| compound | space group | case | method | remark | formation energy [eV] |
|---|---|---|---|---|---|
| TaNbCN | P3m1 | neutral N vacancy (V_N), 36-atom supercell, referenced to the pure elements | PBE | doubtful: it includes the strain energy of another functional's geometry | 3.30 |
| Ta₄Co₂N | Fd3̄m | neutral interstitial C (Cᵢ), 28-atom supercell, referenced to the pure elements | PET-OMat-S (machine-learned potential) | - | 0.15 |
| ZrTi3Si4 | Pm | neutral Ti-on-Zr antisite, 32-atom cell, from the pure elements | revTPSS | doubtful: it includes the strain energy of another functional's geometry | 0.39 |
| delta-WN | P-6m2 | neutral C interstitial, 36-atom cell, W-rich | MACE-MPA-0 (machine-learned potential) | - | 4.70 |
| K₃TaNb₂O₉ | Amm2 | neutral O vacancy (V_O) (site 4 of 5), 30-atom supercell, referenced to the pure elements | MACE-MPA-0+D3(BJ) (machine-learned potential) | - | 4.98 |
| Ge₅Si | Cm | neutral Si vacancy (V_Si), in the germanium-rich limit, using a cell of 30 atoms | PET-OMat-S (machine-learned potential) | - | 2.40 |
| Cu₂AlGaO₄ | P3̄m1 | neutral Al vacancy (V_Al), 32-atom supercell, referenced to the pure elements | MACE-MPA-0 (machine-learned potential) | - | 8.77 |
| BaSrZrGeO6 | F-43m | neutral Sr-on-Ba antisite, 40-atom cell, from the pure elements | optB88-vdW | doubtful: it includes the strain energy of another functional's geometry | -0.44 |
| ordered Hf₀.₅Zr₀.₅N | P3̄m1 | neutral N vacancy (V_N) (next to 6 Zr), 36-atom supercell, referenced to the pure elements | MACE-MPA-0 (machine-learned potential) | - | 2.90 |
| Zr₄Al₂CN | P3̄m1 | neutral native Al interstitial (Alᵢ), 32-atom supercell, referenced to the pure elements | SevenNet-l3i5 (machine-learned potential) | - | -0.12 |
| BiInAsSb | R3m | neutral antisite Bi on the As sublattice (Bi_As), 28-atom supercell, referenced to the pure elements | MACE-MPA-0 (machine-learned potential) | - | 0.03 |
| ordered Sb₂Se₁.₅Te₁.₅ | P1̄ | neutral antisite Sb on the Te sublattice (Sb_Te) (3-fold site), 30-atom supercell, referenced to the pure elements | PET-MAD-S 1.6 (machine-learned potential) | doubtful: it includes the strain energy of another functional's geometry | 0.44 |